Calculated properties

formula & space group & case & method & remark & interaction energy of the pair (negative for attraction) [eV] \\
\hline
W$_7$Mo$_2$Nb$_{12}$Hf$_7$C$_{21}$ & No. 1 & middle pair & HSE06 & doubtful: it includes the strain energy of another functional's geometry & 1.020 \\
Pt$_2$Sn$_4$Ta$_2$PSe$_{15}$ & No. 156 & far pair & HSE06 & doubtful: it includes the strain energy of another functional's geometry & 0.263 \\
FeIn$_7$P$_8$ & No. 115 & far pair & r²SCAN+rVV10 & doubtful: the cells may be in different spin or electronic states, so their differences needn't come from the stated change & 0.052 \\
Cd$_8$PS$_5$Te$_2$ & No. 111 & far pair & MACE-MPA-0+D3(BJ) (machine-learned potential) & - & 0.190 \\